DFT results

| crystal | symmetry | system | functional | remark | maximum zone-center phonon frequency (no LO-TO splitting) [1/cm] | experiment |
|---|---|---|---|---|---|---|
| SnO | Pmn21 | +0.5% uniaxial strain along [001] | PBEsol+D3(BJ) | doubtful: it relaxed to a cell whose proportions differ from the given one's by over 8%; without LO-TO splitting | 458 | - |
| Ru$_{3}$Fe$_{2}$AlO$_{9}$ | No. 65 | - | PET-OMat-S (machine-learned potential) | not the ground state; without LO-TO splitting | 1124 | - |
| Cu$_{2}$Co$_{2}$AsSb | No. 99 | - | PET-OMat-S (machine-learned potential) | without LO-TO splitting | 257 | - |
| Y$_{6}$ScAlN$_{8}$ | No. 12 | - | PET-OMat-S (machine-learned potential) | without LO-TO splitting | 589 | - |
| TiAg$_{3}$ | No. 221 | - | EAM (force field) | without LO-TO splitting | 222 | - |
| HgAu$_{2}$N | No. 123 | - | LDA | doubtful: it relaxed to a cell whose proportions differ from the given one's by over 8%; without LO-TO splitting | 493 | - |
| Y$_{2}$InN$_{3}$ | No. 71 | - | PET-MAD-S 1.6 (machine-learned potential) | without LO-TO splitting | 512 | - |
| CuBiN$_{2}$ | No. 122 | - | PET-MAD-S 1.6 (machine-learned potential) | without LO-TO splitting | 494 | - |
| Sr$_{2}$TeSeO$_{6}$ | No. 6 | - | SevenNet-l3i5 (machine-learned potential) | without LO-TO splitting | 751 | - |
| BaSb$_{2}$ | No. 191 | - | PET-MAD-S 1.6 (machine-learned potential) | without LO-TO splitting | 103 | - |
| MgZn$_{3}$O$_{4}$ | No. 156 | - | PBE | without LO-TO splitting | 574 | - |
| diamond cubic Si | - | - | r2SCAN | without LO-TO splitting | 518 | highest zone-centre phonon = 520.2 cm⁻¹ (diamond, single crystal, 298 K, Raman scattering) |
| Li$_{2}$Ag | No. 191 | - | PBEsol | without LO-TO splitting | 408 | - |
| AgCuHgI$_{4}$ | No. 16 | - | GFN1-xTB (tight binding) | without LO-TO splitting | 177 | - |
| ZrNb$_{2}$MoN$_{4}$ | No. 8 | - | PET-OMat-S (machine-learned potential) | without LO-TO splitting | 537 | - |
| Hf$_{3}$ZrO$_{8}$ | No. 38 | uniaxial strain ∥ [001]: +1% | PBEsol | without LO-TO splitting | 684 | - |